Computed values

r2SCAN shifted to the HSE06 gap run on Er2Na3PmS6 [#12] finished: refractive index along c* at a wavelength of 589 nm = 2.23, index of refraction for a-polarized light (589 nm) = 2.37, b-axis refractive index at 589 nm = 2.37
r2SCAN+rVV10 shifted to the HSE06 gap run on C18H22CuN4O8 [#2] finished: n (λ = 589 nm, E at 61° to a) = 1.51, refractive index n for 589 nm light polarised at 27° to the c axis = 1.86, n (λ = 589 nm, E at 29° to a) = 1.89
r2SCAN shifted to the HSE06 gap run on KO3SeTl [#164] finished: no(589 nm) = 1.94, index of refraction along c at a wavelength of 589 nm = 1.93
r2SCAN shifted to the HSE06 gap run on CrMg2N3 [#36] finished: index of refraction for a-polarized light (589 nm) = 3.16, b-axis refractive index at 589 nm = 2.72, index of refraction along c at a wavelength of 589 nm = 2.56
r2SCAN shifted to the HSE06 gap run on O6PaPu [#87] finished: no(589 nm) = 2.32, index of refraction along c at a wavelength of 589 nm = 2.29
r2SCAN+U shifted to the HSE06 gap run on Ba2CeFe2O6 [#166] finished: no(589 nm) = 2.13, index of refraction along c at a wavelength of 589 nm = 2.30
r2SCAN shifted to the HSE06 gap run on BaO6OsTe [#149] finished: no(589 nm) = 1.97, index of refraction along c at a wavelength of 589 nm = 1.99
r2SCAN shifted to the HSE06 gap run on InO2Rb [#166] finished: no(589 nm) = 1.96, index of refraction along c at a wavelength of 589 nm = 1.89
r2SCAN+U+rVV10 shifted to the HSE06 gap run on CdCl6CrK [#163] finished: no(589 nm) = 1.80, index of refraction along c at a wavelength of 589 nm = 1.77
r2SCAN+rVV10 shifted to the HSE06 gap run on SeF [P1] finished: refractive index at 589 nm in a direction 37° from the b axis = 2.19, refractive index n for 589 nm light polarised at 46° to the c axis = 2.53, n (λ = 589 nm, E at 15° to a) = 3.40
r2SCAN+rVV10 shifted to the HSE06 gap run on BiEu2Na3Sb2Sr [#38] finished: index of refraction for a-polarized light (589 nm) = 3.00, b-axis refractive index at 589 nm = 3.36, index of refraction along c at a wavelength of 589 nm = 3.14
r2SCAN+rVV10 shifted to the HSE06 gap run on C3H2F3N [#19] finished: index of refraction for a-polarized light (589 nm) = 1.44, b-axis refractive index at 589 nm = 1.45, index of refraction along c at a wavelength of 589 nm = 1.59
r2SCAN+rVV10 shifted to the HSE06 gap run on C12H15CuN3O5 [#2] finished: refractive index n for 589 nm light polarised at 47° to the c axis = 1.47, refractive index at 589 nm in a direction 44° from the b axis = 1.64, n (λ = 589 nm, E at 21° to a) = 1.67
r2SCAN+rVV10 shifted to the HSE06 gap run on C11H10ClNO2S [#2] finished: refractive index at 589 nm in a direction 34° from the b axis = 1.59, refractive index n for 589 nm light polarised at 28° to the c axis = 1.82, n (λ = 589 nm, E at 38° to a) = 1.95
r2SCAN+U+rVV10 shifted to the HSE06 gap run on Na4MnCl6F [I-4m2] finished: no(589 nm) = 1.72, index of refraction along c at a wavelength of 589 nm = 2.06
r2SCAN+rVV10 shifted to the HSE06 gap run on Cl6NaPbSc [#163] finished: no(589 nm) = 1.92, index of refraction along c at a wavelength of 589 nm = 1.84
r2SCAN+rVV10 shifted to the HSE06 gap run on KAgZrTe3 [P21/m] finished: n (λ = 589 nm, E at 14° to a) = 3.17, b-axis refractive index at 589 nm = 3.40, refractive index n for 589 nm light polarised at 34° to the c axis = 4.31
r2SCAN+U shifted to the HSE06 gap run on MgMn3O13P3 [#11] finished: n (λ = 589 nm, E at 12° to a) = 1.79, refractive index n for 589 nm light polarised at 24° to the c axis = 1.97, b-axis refractive index at 589 nm = 1.98
r2SCAN+rVV10 shifted to the HSE06 gap run on LaRbTe4 [#125] finished: no(589 nm) = 4.53, index of refraction along c at a wavelength of 589 nm = 2.75
r2SCAN+rVV10 shifted to the HSE06 gap run on C12H14Cl2N2 [#58] finished: index of refraction for a-polarized light (589 nm) = 1.99, b-axis refractive index at 589 nm = 1.76, index of refraction along c at a wavelength of 589 nm = 2.00
r2SCAN+rVV10 shifted to the HSE06 gap run on As2InK3 [#72] finished: index of refraction for a-polarized light (589 nm) = 3.03, b-axis refractive index at 589 nm = 3.19, index of refraction along c at a wavelength of 589 nm = 3.16
r2SCAN+U+rVV10 shifted to the HSE06 gap run on Cl5CoKMn [#15] finished: n (λ = 589 nm, E at 6° to a) = 1.73, refractive index at 589 nm in a direction 7° from the b axis = 1.75, RI at 589 nm (close to the ab-plane normal) = 1.77
r2SCAN shifted to the HSE06 gap run on SnV3S6 [P63/mcm] finished: no(589 nm) = 3.38, index of refraction along c at a wavelength of 589 nm = 3.28
r2SCAN+rVV10 shifted to the HSE06 gap run on RbS2SeTi [#2] finished: index of refraction at 589 nm for light polarized almost perpendicular to the ac-plane = 2.48, refractive index n for 589 nm light polarised at 6° to the c axis = 2.98, n (λ = 589 nm, E at 22° to a) = 3.66